formula  space group  functional  result
Cs3SbS4·H2O  P2_1/c  r²SCAN+rVV10  quadrupole coupling size (O) 8.15 MHz; highest NQR line (O) 2.21 MHz
Ta2MoB6  P6/mmm  r2SCAN  quadrupole coupling size (Mo) 0.792 MHz; highest NQR line (Mo) 0.237 MHz; field gradient Vzz (B) -0.25 ×10²¹ V/m²; field gradient's asymmetry (B) 0.55; quadrupole coupling size (B) 0.249 MHz; highest NQR line (B) 0.131 MHz
Fr4ZnBi2  C222_1  r²SCAN+rVV10  quadrupole coupling size (Bi) 270 MHz; highest NQR line (Bi) 44.3 MHz
Zr3CoNiPdAl3  P-6  r2SCAN  quadrupole coupling size (Al) 3.33 MHz; highest NQR line (Al) 0.951 MHz
Hf2CoPd  C2/m  r2SCAN  quadrupole coupling size (Pd) 125 MHz; highest NQR line (Pd) 37.0 MHz
Cs2CuH4F10  P2_1/c  r2SCAN  quadrupole coupling size (Cu) 58.8 MHz; highest NQR line (Cu) 32.9 MHz
SrCu2Au4  I4/mmm  r2SCAN  quadrupole coupling size (Cu) 0.882 MHz; highest NQR line (Cu) 0.441 MHz
BaZn2(BO3)2  P-1  r2SCAN  quadrupole coupling size (Zn) 16.3 MHz; highest NQR line (Zn) 4.33 MHz; field gradient Vzz (B) 2.68 ×10²¹ V/m²; field gradient's asymmetry (B) 0.24; quadrupole coupling size (B) 2.63 MHz; highest NQR line (B) 1.33 MHz
Cs2CeInCl6  Pmmn  r²SCAN+U  quadrupole coupling size (In) 33.6 MHz; highest NQR line (In) 5.30 MHz
Sr3Al2SbO9  P-3m1  r2SCAN  quadrupole coupling size (Sb) 8.17 MHz; highest NQR line (Sb) 2.45 MHz
Na2CaPd2O6  C2/m  r2SCAN  quadrupole coupling size (Ca) 3.57 MHz; highest NQR line (Ca) 0.765 MHz
Sc12Co6Cu  Im-3  r2SCAN  quadrupole coupling size (Co) 49.5 MHz; highest NQR line (Co) 10.3 MHz; field gradient Vzz (Cu) 0.00 ×10²¹ V/m²
PdBi4  P4/nbm  r²SCAN+rVV10  quadrupole coupling size (Bi) 124 MHz; highest NQR line (Bi) 20.2 MHz
K3AgMgCl6  R-3m  r²SCAN+rVV10  quadrupole coupling size (Cl) 4.86 MHz; highest NQR line (Cl) 2.44 MHz
Bi2Ga2Al2O9  Pbam  r2SCAN  quadrupole coupling size (Ga) 16.0 MHz; highest NQR line (Ga) 8.30 MHz; field gradient Vzz (Al) -1.68 ×10²¹ V/m²; field gradient's asymmetry (Al) 0.21; quadrupole coupling size (Al) 5.96 MHz; highest NQR line (Al) 1.77 MHz
Th2Ge  I4/mcm  r2SCAN  quadrupole coupling size (Ge) 64.0 MHz; highest NQR line (Ge) 10.7 MHz